Simulation summary

According to r2SCAN+rVV10 with HSE06 band edges, interstitial H in Ba2CaTe3 (P-3m1) has a charge-state transition level (+/−) referenced to the VBM of 1.06 eV and a charge-state transition level (+/−) under the CBM of 1.12 eV.

At the HSE06 level, Li_Si in Rb2Li2SiO4 (P-1, No. 2) shows a charge-state transition level (0/−) referenced to the VBM of 1.63 eV, a charge-state transition level (0/−) under the CBM of 4.10 eV, a charge-state transition level (−/2−) referenced to the VBM of 3.62 eV, a charge-state transition level (−/2−) under the CBM of 2.10 eV, a charge-state transition level (2−/3−) referenced to the VBM of 4.00 eV and a charge-state transition level (2−/3−) under the CBM of 1.73 eV.

According to DD-RSH-CAM, K_Ba in Ba2InSbSe5 (Cmc21, No. 36) (Wyck. 4a, frac. coords. 0 0.13 0.38) (remark: By its imaginary polar vibration the perfect crystal would distort at 0 K, and these numbers are for the undistorted form) has a charge-state transition level (0/−) referenced to the VBM of 0.00 eV and a charge-state transition level (0/−) under the CBM of 1.71 eV.

At the r2SCAN with HSE06 band edges level, Pr on Cd's site in CdZnO2 (Pna21) (remark: Its formation energy is below zero at every Fermi level, so either the crystal takes up this defect in bulk, or a competing phase that would limit it isn't listed; 4f levels left out) shows a charge-state transition level (+/0) referenced to the VBM of 1.58 eV and a charge-state transition level (+/0) under the CBM of 0.02 eV.

According to r2SCAN+rVV10 with HSE06 band edges, interstitial H in LiMg2InSe4 (Pmn21) has a charge-state transition level (+/−) referenced to the VBM of 2.00 eV and a charge-state transition level (+/−) under the CBM of 1.10 eV.

At the HSE06 level, Mg_Pr in orthorhombic perovskite PrInO3 (remark: 4f levels left out) shows a charge-state transition level (+/−) referenced to the VBM of 0.67 eV and a charge-state transition level (+/−) under the CBM of 3.53 eV.

According to PBE0, Ca_Y–V_O in cubic Y2O3 (Ia-3, No. 206) has a charge-state transition level (+/0) referenced to the VBM of 3.85 eV and a charge-state transition level (0/−) referenced to the VBM of 5.00 eV.

At the HSE06 level, V_Sr in SrCuScSe2S (Cmcm, No. 63) (remark: further charges may be stable) shows a charge-state transition level (−/2−) referenced to the VBM of 0.09 eV and a charge-state transition level (−/2−) under the CBM of 1.52 eV.